Computed values

Calculations on monoclinic La2Ir2Cu [C2/c, monoclinic] with DFT (r2SCAN) yield a mean atoms-in-molecules (AIM) charge on La of 1.39 e, a mean atoms-in-molecules (AIM) charge on Ir of -1.28 e and a mean atoms-in-molecules (AIM) charge on Cu of -0.23 e. Calculations on rhombohedral Sr4PbO6 [R-3c, rhombohedral] with DFT (r2SCAN) yield a mean atoms-in-molecules (AIM) charge on Sr of 1.58 e, a mean atoms-in-molecules (AIM) charge on Pb of 1.94 e and a mean atoms-in-molecules (AIM) charge on O of -1.38 e. Calculations on hexagonal LaAgAu [P-6m2, hexagonal] with DFT (r2SCAN) yield a mean atoms-in-molecules (AIM) charge on La of 1.58 e, a mean atoms-in-molecules (AIM) charge on Ag of -0.52 e and a mean atoms-in-molecules (AIM) charge on Au of -1.06 e. Calculations on rhombohedral Sr2Ca(AsO4)2 [R-3m, rhombohedral] with DFT (r2SCAN) yield a mean atoms-in-molecules (AIM) charge on Sr of 1.66 e, a mean atoms-in-molecules (AIM) charge on Ca of 1.69 e, a mean atoms-in-molecules (AIM) charge on As of 2.81 e and a mean atoms-in-molecules (AIM) charge on O of -1.33 e. Calculations on orthorhombic Cr2CoNi [Pmmm, orthorhombic] with DFT (r2SCAN) yield a mean atoms-in-molecules (AIM) charge on Cr of 0.56 e, a mean atoms-in-molecules (AIM) charge on Co of -0.53 e and a mean atoms-in-molecules (AIM) charge on Ni of -0.60 e. Calculations on orthorhombic TiNb3Ga2 [Cmmm, orthorhombic] with DFT (r2SCAN) yield a mean atoms-in-molecules (AIM) charge on Ti of 0.98 e, a mean atoms-in-molecules (AIM) charge on Nb of 0.25 e and a mean atoms-in-molecules (AIM) charge on Ga of -0.86 e. Calculations on orthorhombic YMnGaO5 [Pbam, orthorhombic] with r2SCAN+U yield a mean atoms-in-molecules (AIM) charge on Y of 2.28 e, a mean atoms-in-molecules (AIM) charge on Mn of 2.02 e, a mean atoms-in-molecules (AIM) charge on Ga of 1.98 e and a mean atoms-in-molecules (AIM) charge on O of -1.26 e. With DFT (r2SCAN), we obtain for Y3P2Se [Immm] a mean atoms-in-molecules (AIM) charge on Y of 1.82 e, a mean atoms-in-molecules (AIM) charge on P of -1.98 e and a mean atoms-in-molecules (AIM) charge on Se of -1.50 e. With r2SCAN+U, we obtain for triclinic Na2LiNi3O6 [P-1, triclinic] a mean atoms-in-molecules (AIM) charge on Na of 0.86 e, a mean atoms-in-molecules (AIM) charge on Li of 0.91 e, a mean atoms-in-molecules (AIM) charge on Ni of 1.43 e and a mean atoms-in-molecules (AIM) charge on O of -1.15 e. Calculations on tetragonal TaV2Au2 [I4/mmm, tetragonal] with DFT (r2SCAN) yield a mean atoms-in-molecules (AIM) charge on Ta of 0.11 e, a mean atoms-in-molecules (AIM) charge on V of 0.71 e and a mean atoms-in-molecules (AIM) charge on Au of -0.77 e. Calculations on monoclinic UH8C14O6 [C2/m, monoclinic] with r2SCAN+rVV10 yield a mean atoms-in-molecules (AIM) charge on U of 3.11 e, a mean atoms-in-molecules (AIM) charge on H of 0.08 e, a mean atoms-in-molecules (AIM) charge on C of 0.22 e and a mean atoms-in-molecules (AIM) charge on O of -1.14 e. With DFT (r2SCAN), we obtain for rhombohedral Ca4Pt2Cu [R-3m, rhombohedral] a mean atoms-in-molecules (AIM) charge on Ca of 1.31 e, a mean atoms-in-molecules (AIM) charge on Pt of -2.21 e and a mean atoms-in-molecules (AIM) charge on Cu of -0.81 e. With DFT (r2SCAN), we obtain for orthorhombic Mg3Pd2Zn9 [Immm, orthorhombic] a mean atoms-in-molecules (AIM) charge on Mg of 1.58 e, a mean atoms-in-molecules (AIM) charge on Pd of -0.96 e and a mean atoms-in-molecules (AIM) charge on Zn of -0.32 e. Calculations on monoclinic KAcTe2O8 [C2/m, monoclinic] with DFT (r2SCAN) yield a mean atoms-in-molecules (AIM) charge on K of 0.89 e, a mean atoms-in-molecules (AIM) charge on Ac of 2.43 e, a mean atoms-in-molecules (AIM) charge on Te of 3.34 e and a mean atoms-in-molecules (AIM) charge on O of -1.25 e. Calculations on tetragonal CoZrSbO6 [P42nm, tetragonal] with r2SCAN+U yield a mean atoms-in-molecules (AIM) charge on Co of 1.81 e, a mean atoms-in-molecules (AIM) charge on Zr of 2.73 e, a mean atoms-in-molecules (AIM) charge on Sb of 3.09 e and a mean atoms-in-molecules (AIM) charge on O of -1.27 e. With DFT (r2SCAN), we obtain for TaNb2Pd8 [C2/m] a mean atoms-in-molecules (AIM) charge on Ta of 1.59 e, a mean atoms-in-molecules (AIM) charge on Nb of 1.40 e and a mean atoms-in-molecules (AIM) charge on Pd of -0.55 e. Calculations on monoclinic USc2NbC4 [P2/m, monoclinic] with DFT (r2SCAN) yield a mean atoms-in-molecules (AIM) charge on U of 1.98 e, a mean atoms-in-molecules (AIM) charge on Sc of 1.75 e, a mean atoms-in-molecules (AIM) charge on Nb of 1.89 e and a mean atoms-in-molecules (AIM) charge on C of -1.84 e. With DFT (r2SCAN), we obtain for Mg4In5Ga [P-1] a mean atoms-in-molecules (AIM) charge on Mg of 1.43 e, a mean atoms-in-molecules (AIM) charge on In of -0.96 e and a mean atoms-in-molecules (AIM) charge on Ga of -0.93 e. With r2SCAN+rVV10, we obtain for monoclinic Bi3AuS5 [C2/m, monoclinic] a mean atoms-in-molecules (AIM) charge on Bi of 1.34 e, a mean atoms-in-molecules (AIM) charge on Au of 0.19 e and a mean atoms-in-molecules (AIM) charge on S of -0.84 e. With DFT (r2SCAN), we obtain for trigonal Ba3Ga3TaSi2O14 [P321, trigonal] a mean atoms-in-molecules (AIM) charge on Ba of 1.66 e, a mean atoms-in-molecules (AIM) charge on Ga of 1.98 e, a mean atoms-in-molecules (AIM) charge on Ta of 3.06 e, a mean atoms-in-molecules (AIM) charge on Si of 3.30 e and a mean atoms-in-molecules (AIM) charge on O of -1.47 e. With r2SCAN+rVV10, we obtain for orthorhombic Cs4Cl3F [Cmmm, orthorhombic] a mean atoms-in-molecules (AIM) charge on Cs of 0.86 e, a mean atoms-in-molecules (AIM) charge on Cl of -0.85 e and a mean atoms-in-molecules (AIM) charge on F of -0.90 e. With DFT (r2SCAN), we obtain for orthorhombic CaCuPuSe3 [Cmcm, orthorhombic] a mean atoms-in-molecules (AIM) charge on Ca of 1.53 e, a mean atoms-in-molecules (AIM) charge on Cu of 0.28 e, a mean atoms-in-molecules (AIM) charge on Pu of 1.69 e and a mean atoms-in-molecules (AIM) charge on Se of -1.17 e. With DFT (r2SCAN), we obtain for Pb2YSbO6 [C2/m] a mean atoms-in-molecules (AIM) charge on Pb of 1.39 e, a mean atoms-in-molecules (AIM) charge on Y of 2.25 e, a mean atoms-in-molecules (AIM) charge on Sb of 3.07 e and a mean atoms-in-molecules (AIM) charge on O of -1.35 e. With r2SCAN+U, we obtain for monoclinic V2(SO4)3 [C2/c, monoclinic] a mean atoms-in-molecules (AIM) charge on V of 2.08 e, a mean atoms-in-molecules (AIM) charge on S of 4.10 e and a mean atoms-in-molecules (AIM) charge on O of -1.37 e.